First-principles data

We ran r2SCAN on r2SCAN+rVV10 geometries on a vacuum-separated ZrO₂ (011) slab containing 6 cation planes and constructed from the non-centrosymmetric orthorhombic structure (space group Pca2_1) (polar c axis, F⁻ adsorption on the positive face and F-for-O substitution on the negative face, 1 of each per 38 Å² surface cell) (remark: not checked against measurements) and found that its E_surf (mean of both faces, relative to the crystal and free HF and H2O at 0 K) is 0.90 J/m^2, its ΔE vs. bulk m-phase (P21/c) and free HF and H₂O at 0 K is 403.7 meV per cation, its ΔE_bulk of the parent phase relative to the m-phase (P21/c) is 50.0 meV per cation and its difference in vacuum energy level, positively poled face minus negatively poled face is 1.87 eV.
When a freestanding (100)-oriented antipolar Pbca HfO₂ thin film with a thickness of 6 cation layers (hkl for a 10.0 × 5.2 × 5.0 Å cell, ε_biax = +3%, bare) is calculated with one-shot HSE06 on r2SCAN+rVV10 orbitals and geometries (remark: not checked against measurements; it may have no barrier to the lower form; only metastable), the E_surf (mean of both faces, relative to the equally strained crystal) is 1.75 J/m^2 and the E_rel (ref. bulk m-phase, P21/c, at zero strain) is 646.5 meV per cation.
We ran r2SCAN on r2SCAN+rVV10 geometries on a vacuum-separated Hf₀.₅Zr₀.₅O₂ (010) slab containing 6 cation planes and constructed from the non-centrosymmetric orthorhombic structure (space group Pca2_1) (spontaneous polarization along c, Hf/Zr/Hf/Zr plane sequence, top and bottom surfaces each with 4 H₂O added per 27 Å²) (remark: the same calculation in r2SCAN+rVV10 missed its lab check) and found that its E_surf (mean of both faces, relative to the crystal and free H2O at 0 K) is -0.88 J/m^2 and its reaction energy per H₂O taken up by the bare film (negative if exothermic) is -1.177 eV.